DFT results

Within RPBE//rev-vdW-DF2, Rh(cod) adsorbed on Rh(111) (cod: 1,5-cyclooctadiene) (remark: the same calculation in rev-vdW-DF2 missed its lab check) is found to have a ΔEf (vs. Rh(s), CH4(g), H2(g)) of 9.04 eV. a free-standing (101) slab of tetragonal (P42/nmc) HfO2 with 5 cation layers (indices for (a, b, c) = (3.6, 3.6, 5.2) Å, substitutional NH on O sites, 4 per 45 Å² on each side) was studied in PBEsol on r2SCAN+rVV10 geometries (remark: not checked against measurements; it may have no barrier to the lower form; sensitive to the arrangement of H; only metastable), where its magnitude of the vacuum-level offset between the two faces equals 0.01 eV. Within DFT-r2SCAN, interstitial O in amorphous InGaZnO4 (at a site where it rests at charge 0 as a peroxide ion, with O bonded to Ga at 1.88 Å, Zn at 1.98 Å, and O bonded to Zn at 2.02 Å, In at 2.45 Å) (remark: a learned potential made the glass; not checked against measurements, and a related check on crystals missed; the RPA puts such levels lower in energy; one site in one model; includes a lasting rearrangement of the glass) is found to have an E_CBM - E(2-/0) of 0.98 eV. Within rev-vdW-DF2, Ru(CH2CHCHCH2)(CO)3(a) → Ru(CO)3(a) + CH2CHCHCH2(a) on the ruthenium (0001) surface (remark: this method missed its lab check) is found to have an Ea from the adsorbed reactant of 0.32 eV and an energy of the activated complex relative to the reactant in the gas phase of -3.91 eV.